Simulation summary

## substitutional N at the O site in a-InGaZnO with In:Ga:Zn = 1:1:4, averaged across sites
HSE06 hybrid DFT results
remark: a learned potential made the glass; not checked against measurements, and a related check on crystals missed; a single hole may be bound too weakly
effective Hubbard correlation energy U of the defect: 0.22 eV

## interstitial H near the GeO₂/Ge(001) interface, within amorphous GeO₂, 3.7 Å off interface 1, attached to 1 O in charge state q = +1, to 1 O in charge state q = -1
TASK results
remark: one site in one model; the H stays a proton, with its electrons on the stack's own atoms; the same calculation in HSE06 missed its lab check
effective correlation energy U (negative for negative-U behavior), charge state 0: 0.31 eV